ScLa2 in #155, substitutional Sr impurity at the La site (next to 6 La and 6 Sc), site fraction 1/16
functional: r2SCAN meta-GGA
density of states N(E) averaged over approximately E_F ± 0.4 eV: 1.513 states/eV per atom

CoAl4 in I4/mmm
functional: HSE06 hybrid DFT
density of states N(E) averaged over approximately E_F ± 0.4 eV: 0.326 states/eV per atom

PtMn3 in #221, substitutional Li impurity at the Mn site, site fraction 1/24
functional: r2SCAN meta-GGA
density of states N(E) averaged over approximately E_F ± 0.4 eV: 0.932 states/eV per atom
spin polarisation in the vicinity of the Fermi level: 2.65 %
maximum site-projected spin moment: 3.649 Bohr magnetons

Bi2Te3-type In2Te3 in R-3m, Ti substituting for In, 1 in 14
functional: HSE06+D3(BJ)
density of states N(E) averaged over approximately E_F ± 0.4 eV: 0.177 states/eV per atom

NiPt3La4 in #25
functional: rMS-RPBEl
density of states N(E) averaged over approximately E_F ± 0.4 eV: 0.741 states/eV per atom

Y3Mg8Ca in #156, neutral interstitial C, calculated in a cell of 36 atoms
functional: r2SCAN meta-GGA
density of states N(E) averaged over approximately E_F ± 0.4 eV: 0.773 states/eV per atom

AlIr2Ti in #139, substitutional Ag impurity at the Ir site, site fraction 1/16
functional: MVS
density of states N(E) averaged over approximately E_F ± 0.4 eV: 0.360 states/eV per atom

CoZr6Se2 in #157, neutral Zr monovacancy (11-fold site), calculated in a cell of 27 atoms
functional: HSE06 hybrid DFT
density of states N(E) averaged over approximately E_F ± 0.4 eV: 0.550 states/eV per atom

1T-ZrTe2, substitutional Hf impurity at the Zr site, site fraction 1/9
functional: OFR2
density of states N(E) averaged over approximately E_F ± 0.4 eV: 0.282 states/eV per atom

Au4RhBa8 in #166, substitutional In impurity at the Au site (site 1 of 2), site fraction 1/8
functional: HSE06 hybrid DFT
density of states N(E) averaged over approximately E_F ± 0.4 eV: 0.698 states/eV per atom

SnPd5Se in #123, neutral Se antisite on the Pd site (12-fold site), calculated in a cell of 28 atoms
functional: r2SCAN meta-GGA
density of states N(E) averaged over approximately E_F ± 0.4 eV: 0.518 states/eV per atom

VPt12Au3 in P4/mmm, neutral Pt vacancy (site 1 of 5), 32-atom cell
functional: r2SCAN+SOC
density of states N(E) averaged over approximately E_F ± 0.4 eV: 0.940 states/eV per atom